Simulation summary

formula & symmetry & system & method & surface energy [J m-2] \\
\hline
Cu$_2$S$_2$Se$_2$SnZn & Pmn2$_1$ & (110) surface & r²SCAN & 0.29 \\